{"compound": "InGaZnO4 in a low-density amorphous state at 5.24 g/cm³", "system": "In atom (bonded to 5 O; to 6 O without the defect; 2.31 Å from the defect) at an O vacancy (charge +2; the missing O was bonded to 2 In, 1 Ga and 1 Zn; nearest metals Zn at 1.9 Å, Ga at 2.0 Å, In at 2.3 Å, In at 3.1 Å and In at 3.6 Å)", "method": "HSE06 on r2SCAN geometries", "remark": "such values missed their lab check, which had only other elements; a learned potential made the glass; includes a lasting rearrangement of the glass", "indium-115 quadrupolar coupling C_Q [MHz]": 301}